Computed values

Q: What does r2SCAN+rVV10 give for La₂O₂(O₂) in Immm?
A: The volume per atom is 16.3 Å^3/atom.

Task: estimate the r²SCAN result for SrW₄C₄ in I4/m.
Answer: volume per atom 13.1 Å^3/atom